Be2Hg4Se5Te (P3m1) was studied in SG4, where its formation energy equals -0.2 eV/atom. Mg2B (P-3m1) was studied in HSE06, where its density of states within about 0.2 eV of the Fermi level equals 0.262 states/eV per atom.